First-principles data

Formula & Space group & Theory & Remark & Formation energy referenced to the Immm phases of Au3Zn2 and Ag3Zn2 [meV per atom] \\
\hline
Ag3Au3Zn4 & #12 & DFT-LDA & doubtful: it includes the strain energy of another functional's geometry & -30.60 \\